{"compound": "Ni4Pt3", "space_group": "R-3m, rhombohedral", "system": "(11-20) face, film 6.6 angstroms in thickness", "method": "DFT-PBEsol", "magnetization M [μB per atom]": 0.54}
{"compound": "CoFe4Mn2", "space_group": "R3m, rhombohedral", "system": "(11-20) face, film 6.1 angstroms in thickness", "method": "DFT-PBEsol", "remark": "doubtful", "magnetization M [μB per atom]": 1.47}
{"compound": "CrAlLa6O2", "space_group": "Fm-3m, cubic", "method": "DFT-PBEsol", "remark": "doubtful: two programs disagree under PBEsol", "magnetization M [μB per atom]": 0.39}
{"compound": "CrTl2NaCl6", "space_group": "P-3m1, trigonal", "method": "TASK", "magnetization M [μB per atom]": 0.30}
{"compound": "RhMnZr2", "system": "(110)-oriented slab, roughly 11 angstroms thick", "method": "optB88-vdW", "magnetization M [μB per atom]": 0.20}
{"compound": "KEuPdO3", "space_group": "C2/m", "method": "PBEsol+SOC", "magnetization M [μB per atom]": 0.99}
{"compound": "NiRh5", "system": "(110)-oriented slab, around 8 Å thick, {100} surface in the parent cubic setting, substitutional Co on the outermost Ni sites", "method": "DFT-r2SCAN", "magnetization M [μB per atom]": 0.75}
{"compound": "Sn2VO6", "space_group": "C2/m, monoclinic", "method": "DFT-PBEsol", "magnetization M [μB per atom]": 0.11}
{"compound": "Ta2Nb3Fe", "space_group": "Cm", "method": "DFT-PBEsol", "magnetization M [μB per atom]": 0.02}
{"compound": "IrLi2Cl6", "space_group": "R-3, rhombohedral", "method": "r²SCAN+D3(BJ)", "magnetization M [μB per atom]": 0.11}
{"compound": "Al5Pd4Mn", "space_group": "P4/mmm, tetragonal", "method": "DFT (LDA)", "magnetization M [μB per atom]": 0.12}
{"compound": "Fe3B2", "space_group": "P4/mbm, tetragonal", "system": "(1 0 1) face, film 6.3 angstroms in thickness", "method": "DFT-r2SCAN", "magnetization M [μB per atom]": 1.49}